Computed values

With DFT (PBEsol), we obtain for Ca3SeTe2 (space group P-3m1, No. 164) a static dielectric constant of 12.5.
With BEEF-vdW, we obtain for ZrHfSnS6 (space group P3m1, No. 156) a bulk modulus K of 27 GPa.
With r2SCAN meta-GGA, we obtain for Sr2CaB6O12 (space group R-3) a harmonic average of the effective mass of holes over crystal directions of 2.733 m_e and a median ħω of optical transitions of 12.18 eV.
With SevenNet-l3i5 (machine-learned potential), we obtain for Pd4Cu3Sn2 (space group C2/m) a V/N of 15.4 A^3/atom.